Simulation summary

Cd3 S2 Te1 (C2/m)
functional: PET-MAD-S 1.6 (machine-learned potential)
formation energy from the elements: -0.6 eV per atom

Ge1 O7 Si1 Y2 (Cm)
functional: GGA-PBE
formation energy from the elements: -2.9 eV per atom

CsGeBr3 (I4/mcm)
functional: GGA-PBE
formation energy from the elements: -1.2 eV per atom

MnP-type PdGe
functional: GGA-PBEsol
formation energy from the elements: -0.5 eV per atom